Simulation summary

Calculations on C replacing Al complexed with a missing Al atom in corundum (aluminum oxide) (charge -1, spin 1/2, about C1 symmetry, nucleus: Al with 6 O at 1.89 to 1.95 Å, part of the defect, 5.84 Å from the atom with the most spin) with PBEsol on HSE06 geometries (remark: the isotropic part lacks core polarization) yield an isotropic ²⁷Al hyperfine coupling a of -0.07 MHz and an axial ²⁷Al hyperfine coupling b (A∥ = a + 2b) of 0.10 MHz.
Calculations on Ti replacing W in tungstenite (tungsten disulfide) (P6<sub>3</sub>/mmc, No. 194) (2H polytype, at the measured lattice, charge -2, atom: W with 6 S at 2.40 Å, 3.2 Å from the defect) with r2SCAN ΔSCF (remark: such values missed their lab check, which had only other elements) yield a core-level W 4f binding-energy shift (relative to the perfect crystal) of -1.04 eV, an initial-state part of the W 4f shift (relative to the perfect crystal) of -1.02 eV and a final-state (screening) part of the W 4f shift (relative to the perfect crystal) of -0.02 eV.